HSE06 + spin-orbit coupling run on Sb2Te3 (C2/m), holes finished: thermoelectric power at 900 K and a carrier density of 1e+18 cm⁻³ = -18 μV K⁻¹, thermoelectric power at 900 K and a carrier density of 1e+19 cm⁻³ = 202 μV K⁻¹, thermoelectric power at 900 K and a carrier density of 1e+20 cm⁻³ = 216 μV K⁻¹, thermoelectric power at 900 K and a carrier density of 1e+21 cm⁻³ = 85 μV K⁻¹
r2SCAN meta-GGA run on MoGd2O6 (I41/acd) finished: rms vibrational amplitude of gadolinium in the c direction at 298 K = 0.070 angstrom, Gd RMS displacement ⊥ c at 298 K = 0.068 angstrom, rms vibrational amplitude of molybdenum in the c direction at 298 K = 0.059 angstrom, Mo RMS displacement ⊥ c at 298 K = 0.097 angstrom, rms vibrational amplitude of oxygen in the c direction at 298 K = 0.095 angstrom, O RMS displacement ⊥ c at 298 K = 0.097 angstrom